DFT results

According to PBE0-D3(BJ)//ωB97X-D3(BJ), gaseous AlH(NH3) (name: amminehydridoaluminium) (remark: not checked against measurements) has an ionization energy without geometry relaxation of 6.73 eV and an adiabatic ionization energy of 6.44 eV. According to DFT (PBEsol), N at O's lattice site in an m-HfO$_2$(001) stack between TaC(001) electrodes (2.1 Å from the electrode's outer plane at interface 1, at a site bonded to 2 Hf + 1 Ta, 7.5×10¹³ per cm²) (remark: one site in one model) has a Bader charge transfer from defect to electrode, in electrons gained by the electrode of -0.22 and a net atomic charge of N from Bader analysis of -1.51 e. According to ωB97M-V//r2SCAN+rVV10, the reaction aniline → NHPh* + H* (by N-H scission, opening one of the surface's Si-O bonds) on methylated amorphous SiO2 (a model of SiOCH), with 2.8 Si-CH3 and 1.4 OH per nm² (1.45 nm² cell) (remark: not checked against measurements; one patch of a glass that a learned potential made; the slab may have a lower form) has a reaction energy from the separated reactants to the adsorbed products of -0.61 eV. According to harmonic transition-state theory on RPBE//rev-vdW-DF2, decomposition of adsorbed Al(CH$_3$)I$_2$ to adsorbed AlI$_2$ and adsorbed CH$_3$ on the Cu(111) surface has a log10 of the rate constant of the forward reaction in s⁻¹ at 200 °C of -0.4, a log10 of the rate constant of the forward reaction in s⁻¹ at 300 °C of 1.7, a log10 of the rate constant of the forward reaction in s⁻¹ at 400 °C of 3.3, a log10 of the reverse reaction rate per site in s⁻¹ at unit coverages and 300 °C of 10.4 and a common logarithm of the reaction probability per molecule striking the surface from the gas at 300 °C of -8.3. At the PBE0-D3(BJ) level, gaseous PH2(nPr) shows a dipole moment of 1.40 D, an ε$_{HOMO}$ of -7.09 eV, a calculated HOMO-LUMO separation of 6.84 eV, a ZPE correction to the electronic energy of 293.5 kJ mol⁻¹, a standard-state entropy at 298 K of 320 J/(mol K) and a strongest IR band position (harmonic) of 2386 cm⁻¹. At the transition-state theory on optB88-vdW//r2SCAN+rVV10 level, trimethoxy(propyl)silane adsorbed on amorphous MoO3 with 4.1 OH per nm² (a model of molybdenum's native oxide) (1.46 nm² cell, gas at 10 Pa) (remark: not checked against measurements; one patch of a glass that a learned potential made) shows a log10 θ$_{mol}$,eq (fractional, non-reactive) at 250 °C of -4.6. According to HSE06 on r2SCAN geometries, an O atom (bonded to 2 Ga and 1 Zn at 1.80 to 1.96 Å) in amorphous In-Ga-Zn-O (In:Ga:Zn = 2:2:1) (defect-free, quenched sample 8) (remark: such values missed their lab check; a learned potential made the glass) has an oxygen-17 quadrupolar coupling C_Q of 5.78 MHz. At the ωB97M-V//ωB97X-D3(BJ) level, the gas-phase dissociative electron attachment e⁻ + Bi(OMe) → Bi⁻ + OCH3 (remark: not checked against measurements) shows a 0 K thermochemical limit for the reaction of 1.02 eV. According to optB88-vdW//rev-vdW-DF2, Mo(NH)(PF$_3$)$_2$/β-Mo$_2$N(001) (mixed Mo/N termination) (remark: the same calculation in rev-vdW-DF2 missed its lab check) has a ΔE$_{form}$, energy zero set by solid Mo and HF, PH$_3$, NH$_3$ and H$_2$ gases of -5.65 eV. According to DD-PBE0, H interstitial in 1:3:6 (In:Ga:Zn) amorphous In-Ga-Zn oxide (154-atom sample no. 2, Fermi level at the conduction band minimum, against ½H2) (remark: a learned potential made the glass; the activation energy is too high, to judge by measurements) has an E$_f$ + E$_m$ (lowest formation energy, long-range migration barrier), q = +1 of 0.87 eV. According to HSE06//r2SCAN+rVV10, a rearranged, initially bare m-HfO$_2$(001) slab with O replaced at an areal density of 0.9 nm⁻² by 2 Cl per O (1.05 nm² cell) has a VBM of the upper half of the slab vs. vacuum of -8.91 eV and a CBM of the slab's upper half vs. vacuum of -3.06 eV. At the harmonic transition-state theory on RPBE//rev-vdW-DF2 level, the reaction SiHN(CH3)2* → N(CH3)2* + SiH* on Mo(321) (remark: further bonds break past the saddle) shows a log10 of the rate constant of the forward reaction in s⁻¹ at 200 °C of 10.8, a log10 of the rate constant of the forward reaction in s⁻¹ at 300 °C of 11.2, a log10 of the rate constant of the forward reaction in s⁻¹ at 400 °C of 11.5 and a log10 of the reverse reaction rate per site in s⁻¹ at unit coverages and 300 °C of 3.4. At the harmonic transition-state theory on r2SCAN+rVV10//rev-vdW-DF2 level, the reaction TiCpN* + H* → TiN* + CpH* on N/Ti-terminated TiN(100) (remark: the same calculation in rev-vdW-DF2 missed its lab check on barriers; only an estimate, as no saddle converged) shows a log10 of the forward rate constant in s⁻¹ at 200 °C, per site at unit coverages of -12.4, a log10 of the forward rate constant in s⁻¹ at 300 °C, per site at unit coverages of -7.9, a log10 of the forward rate constant in s⁻¹ at 400 °C, per site at unit coverages of -4.7 and a log10 of the reverse reaction rate per site in s⁻¹ at unit coverages and 300 °C of 11.8. At the r2SCAN-D4//ωB97X-D3(BJ) level, the gas-phase oxidative addition RhCl3 + HI → RhHCl3I (remark: the same calculation in ωB97M-V missed its lab check on transition metals' reaction enthalpies; a ground state's spin is unsure; a species has a lower, rearranged form) shows a ΔH$_r$(T = 298 K) of -65.6 kJ mol⁻¹. According to optB88-vdW//rev-vdW-DF2, H loss from cyclo[CH$_2$CH$_2$CH$_2$CH$_2$CH$_2$CH]* to the surface, giving cyclo[CH$_2$CH$_2$CH$_2$CH$_2$CHCH]* + H*, on Ru(10-15) (remark: not checked against measurements) has a surface reaction energy ΔE, each adsorbate in its own cell of -0.59 eV. At the DFT (PBEsol) level, a silicon dopant on a boron site (Si$_\text{B}$) in cubic BAs (charge +1) shows an on-site IFC of Si (isotropic) of 18.9 eV/Å². At the RPBE ΔSCF on r2SCAN+rVV10 geometries level, an N atom (bonded to 2 C and Ta, and to Ir of the surface; one of 3 alike) of intact adsorbed Ta(NMe2)5 on clean Ir(111) surface (coverage 0.98 per nm²) (remark: not checked against measurements; partly dissociated, with a bond stretched by over 18%) shows a core-level N 1s binding-energy shift (relative to N bonded to 2 C and Ta in gaseous Ta(NMe2)5, 1.45, 1.45 and 2.04 Å from its heavy neighbours, after adding the adsorbate-free surface's work function) of 1.14 eV. According to DFT (r2SCAN), wurtzite AlN has an on-site force constant of Al along the softest direction of 20.8 eV/Å², an intermediate principal on-site spring constant k$_{mid}$ of aluminum of 23.0 eV/Å² and an on-site force constant of Al along the stiffest direction of 23.0 eV/Å². At the CCSD(T)//ωB97X-D3(BJ) level, the gas-phase dissociative electron attachment e⁻ + Ru(allyl)I → RuI + allyl⁻ (remark: not checked against measurements) shows a 0 K thermochemical limit for the reaction of 2.79 eV. According to rev-vdW-DF2, Hacac adsorbed on Al-terminated RuAl(100) (Hacac: acetylacetone (enol)) (remark: this method missed its lab check on binding energies; some starts fell apart, so it may be short-lived) has a Gibbs adsorption energy within the harmonic approximation at 200 °C and 10 Pa of -1.09 eV, a Gibbs adsorption energy within the harmonic approximation at 300 °C and 10 Pa of -0.78 eV and a Gibbs adsorption energy within the harmonic approximation at 400 °C and 10 Pa of -0.47 eV. At the ωB97M-V//ωB97X-D3(BJ) level, the gas-phase dissociation NbCl5(PH3)⁺ (in loosely held pieces) → NbCl4(PH3)⁺ + Cl (remark: not checked against measurements; DFT may falsely share the charge between the ion's pieces) shows a ΔE$_{diss}$(0 K) of 1.07 eV. According to transition-state theory on r2SCAN+rVV10, the reaction HfI4 → HfI3* + I* on a-TiO$_2$ slab with 4.1 surface OH per nm² (1.46 nm² cell, gas at 10 Pa) (remark: this method missed its lab check on sticking probabilities; one patch of a glass that a learned potential made; with estimated vibrations) has a log10 of the forward prefactor in s⁻¹ at 250 °C, with the adsorbed state as the initial state of 12.5 and a log10 of the forward rate constant from the adsorbed state (s⁻¹) at 250 °C of 4.9. At the scalar-relativistic r2SCAN level, an isolated system of one neutral argon atom and one neutral antimony atom (lowest electronic state found, spin-unrestricted) shows a S² expectation value at an internuclear distance of 1.2 Å of 0.76, a S² expectation value at an internuclear distance of 1.3 Å of 0.76, a S² expectation value at an internuclear distance of 1.4 Å of 0.76, a S² expectation value at an internuclear distance of 1.5 Å of 0.76, a S² expectation value at an internuclear distance of 1.6 Å of 0.76 and a S² expectation value at an internuclear distance of 1.8 Å of 0.76. At the PBEsol ΔSCF on r2SCAN geometries level, the fluorine–silicon complex (F$_\text{O}$–Si$_\text{Hf}$) in ordered Hf$_{0.5}$Zr$_{0.5}$O$_2$ (Pc, monoclinic) (polar orthorhombic phase, Hf and Zr in alternate (001) planes, charge -1, on the O site with 2 Hf at 2.13 to 2.25 Å and 2 Zr at 2.13 to 2.26 Å, atom: Hf with 6 O at 2.06 to 2.20 Å and 1 F at 2.10 Å, 2.1 Å from the defect) (remark: such values missed their lab check, which had only other elements; the frozen core may make Hf's shifts 10 to 20% too large) shows a binding-energy shift of the Hf 4f photoemission peak from its position in the defect-free material of -0.34 eV. At the r2SCAN+rVV10 on rescaled r2SCAN geometries level, an oxygen interstitial (O$_\text{i}$) in TiB$_2$ (P6/mmm, hexagonal) (most stable site, O next to 1 B, O taken from O2 gas) (remark: not checked against measurements) shows a solution energy without ZPE correction of 2.34 eV and an impurity solution energy after r2SCAN zero-point correction of 2.42 eV. At the transition-state theory on optB88-vdW//r2SCAN+rVV10 level, HfCl4 adsorbed on a full inhibitor layer of ethanethiol (bound by EtSH → C2H5S* + ½ H2; 6.1 per nm²), less one molecule per cell, on clean W(110) surface (1.48 nm² cell) (remark: not checked against measurements; it binds more strongly between the inhibitors; rates may be too high at low temperature; with estimated vibrations) shows an Arrhenius desorption activation energy of the intact molecule at 250 °C of 0.37 eV, a log10(k$_{des}$/s⁻¹) for molecular desorption at 150 °C of 12.0 and a log10(k$_{des}$/s⁻¹) for molecular desorption at 250 °C of 12.9. According to CCSD(T)//ωB97X-D3(BJ), the loss of OH from P(OH)$_3$ to give P(OH)$_2$ in the gas phase (remark: not checked against measurements) has a dissociation energy at 0 K of 4.52 eV. At the DFT (r2SCAN) level, Ir on Zn's site in ZnInGaO4 (R3m) (remark: the spin is unsure) shows a no. of unpaired electrons for defect charge +3 of 0.0, a no. of unpaired electrons for defect charge +2 of 1, a no. of unpaired electrons for defect charge +1 of 2, an Ir local moment for q = +2 (PAW sphere) of 0.62 Bohr magnetons and an Ir local moment for q = +1 (PAW sphere) of 1.35 Bohr magnetons. At the r2SCAN-D4//ωB97X-D3(BJ) level, dissociative electron attachment to gas-phase GeBrI yielding GeI⁻ + Br (remark: not checked against measurements) shows a 0 K thermochemical limit for the reaction of 1.85 eV. According to hybrid DFT (HSE06), polar Pca2₁ Hf$_{0.5}$Zr$_{0.5}$O$_2$ with cation-site fractions of 3.12% Lu and 3.12% Ta (stress-free, one quasi-random Hf15Zr15LuTaO64 cell) has a mean static dielectric constant at fixed strain of 22.9, a static k value along the long a-axis at fixed strain of 19.9, a constant-strain static dielectric constant, b-axis component of 24.8 and a static dielectric constant along the polar c axis at fixed strain of 23.9. According to hybrid DFT (HSE06), Ta on Zr's site beside an adatom of H in free-standing monolayer 1T-ZrS2 (remark: not checked against measurements) has a formation energy when neutral (from bcc Ta, H2 gas and hcp Zr) of 2.82 eV. According to r2SCAN-D4//ωB97X-D3(BJ), gaseous H2NCH2CH2NH2 (name: ethylenediamine) has an adiabatic ionization energy of 7.65 eV.